First-principles data

Compound, Case, Functional, Remark, "Change in enthalpy on reaction, ΔH, at 298 K [eV]"
reaction 2 MoOF4(g) + 3 H2(g) → Mo(s) + MoO2F2(g) + 6 HF(g), -, ωB97M-V with measured sublimation enthalpies, this method missed its lab check, 0.27
conversion of RhCl(CO)₂(g) + 1/6 Al(CH₃)₃(g) to Rh(s) + 1/6 AlCl₃(g) + 1/2 CH₃Cl(g) + 2 CO(g), -, CCSD(T) with measured sublimation enthalpies, -, -0.81
the reaction Pt(CH3)2(CO)2(g) + SiH3N(CH3)2(g) → PtSi(s) + CH3NCH2(g) + 2 CO(g) + 2 H2(g) + 2 CH3(g), -, CCSD(T) with measured sublimation enthalpies and rev-vdW-DF2's formation energy of the solid, -, 2.88
reaction 2 Al(CH3CH(CH2)CH3)3(g) + 1/2 [RhCl(PF3)2]2(g) → RhAl(s) + Al(CH3CH(CH2)CH3)2Cl(g) + 4 CH3C(CH2)CH3(g) + 2 PF3(g) + 2 H2(g), -, CCSD(T) with measured sublimation enthalpies and rev-vdW-DF2's formation energy of the solid, -, 0.10
reaction IrCp(CO)2(g) + 12 H2O(g) → Ir(s) + 7 CO2(g) + 29/2 H2(g), -, ωB97M-V with measured sublimation enthalpies, this method missed its lab check, 3.49
net ALD reaction NbF₅(g) + 13/2 Si₂H₆(g) → NbSi₂(s) + 39/4 SiH₄(g) + 5/4 SiF₄(g), -, CCSD(T) with measured sublimation enthalpies and rev-vdW-DF2's formation energy of the solid, -, -6.43
reaction TiBr4(g) + 13 AlH(CH3)2(g) → Al3Ti(s) + 6 Al(CH3)3(g) + 4 Al(CH3)2Br(g) + 13/2 H2(g), -, ωB97M(2) with measured sublimation enthalpies and rev-vdW-DF2's formation energy of the solid, the same calculation in ωB97M-V missed its lab check, -7.51
the reaction Ti(N(CH3)2)2Cl2(g) + 1/2 [AlCl3]2(g) + 3/2 H2(g) → TiAl(s) + 2 CH3NCH2(g) + 5 HCl(g), -, ωB97M(2) with measured sublimation enthalpies and rev-vdW-DF2's formation energy of the solid, the same calculation in ωB97M-V missed its lab check, 8.44
reaction Ru(CH2CHCH2)2(cod)(g) + 39 O3(g) → Ru(s) + 14 CO2(g) + 39 O2(g) + 11 H2O(g), "cod: 1,5-cyclooctadiene", CCSD(T) with measured sublimation enthalpies, -, -145.23
the reaction 1/2 [CoCl2]2(g) + Si3H8(g) → CoSi2(s) + SiCl2(g) + 4 H2(g), -, ωB97M(2) with measured sublimation enthalpies and rev-vdW-DF2's formation energy of the solid, the same calculation in ωB97M-V missed its lab check, -2.30
reaction Ni(CH2CHCH2)Cp(g) + 6 SiH2Cl2(g) → NiSi2(s) + CpH(g) + 4 SiHCl3(g) + CH3CHCH2(g) + 3 H2(g), -, ωB97M-V with measured sublimation enthalpies and rev-vdW-DF2's formation energy of the solid, this method missed its lab check, -3.09
overall reaction Ti(C₆H₆)₂(g) + 2 SiH₄(g) = TiSi₂(s) + 2 C₆H₆(g) + 4 H₂(g), -, CCSD(T) with measured sublimation enthalpies and rev-vdW-DF2's formation energy of the solid, -, -2.06